DFT results

According to r²SCAN+rVV10 with dielectric-dependent hybrid r²SCAN band edges, a tetragonal CdSiAs<sub>2</sub>(110)/tetragonal ZnSnP<sub>2</sub>(110) stack (remark: not checked against measurements) has a valence band offset (CdSiAs<sub>2</sub> relative to ZnSnP<sub>2</sub>) of 0.16 eV and a conduction band offset (CdSiAs<sub>2</sub> relative to ZnSnP<sub>2</sub>) of -0.08 eV. According to HSE06, a cubic InAs(110)/tetragonal InGaAs<sub>2</sub>(112) [zincblende (110)] stack, coincidence cell 2 (remark: not checked against measurements) has a valence band offset (InAs relative to InGaAs<sub>2</sub>) of -0.02 eV and a conduction band offset (InAs relative to InGaAs<sub>2</sub>) of -0.32 eV. According to r²SCAN+rVV10, the L12-ordered CuAu<sub>3</sub>(111)/hexagonal Pt<sub>2</sub>B(0001) interface has an ideal work of separation (W<sub>sep</sub>) of 3.48 J/m2, a shortest interfacial contact distance of 2.77 Å and a contact potential difference Φ(CuAu<sub>3</sub>) − Φ(Pt<sub>2</sub>B) of -0.42 eV. At the r²SCAN+rVV10 with HSE06 band edges level, a cubic GaN(100)/tetragonal GeO<sub>2</sub>(100) stack shows a valence band offset (GaN relative to GeO<sub>2</sub>) of 1.22 eV and a conduction band offset (GaN relative to GeO<sub>2</sub>) of 0.48 eV. At the r²SCAN+rVV10 level, the hexagonal MoP(10-11)/zinc-blende BN(110) interface (remark: this method failed a lab check: work of separation) shows an ideal work of separation (W<sub>sep</sub>) of 1.72 J/m2. At the r2SCAN level, Sc3Si5 on Si(110), with segregated Ge shows an interfacial energy per unit area (γ<sub>int</sub>) of 0.82 J/m2. According to r²SCAN+rVV10 with HSE06 band edges, an orthorhombic Sr<sub>2</sub>PdO<sub>3</sub>(001)/rhombohedral Ba<sub>2</sub>NF(0001) stack has a valence band offset (Sr<sub>2</sub>PdO<sub>3</sub> relative to Ba<sub>2</sub>NF) of -1.03 eV and a conduction band offset (Sr<sub>2</sub>PdO<sub>3</sub> relative to Ba<sub>2</sub>NF) of -0.84 eV. According to r²SCAN+rVV10 with HSE06 band edges, a trigonal Te(10-10)/cubic NbRuSb(110) stack has a valence band offset (Te relative to NbRuSb) of 0.66 eV and a conduction band offset (Te relative to NbRuSb) of 0.08 eV.